| compound | space group | theory | calculated energy gap [eV] |
|---|---|---|---|
| Cs2Si2S5 | I-42m | HSEsol | 3.79 |
| GaCr4Se8 | F-43m | DFT-r2SCAN | 0.00 |